Calculated properties

According to DFT-PBEsol, ordered Cs0.5Rb0.5GeBr3 in #6 has a mean first-shell distance at the Br site of 2.889 angstrom. According to PBE+D3(BJ), zirconium tetrabromide in #13 has a mean first-shell distance at the Br site of 2.656 angstrom.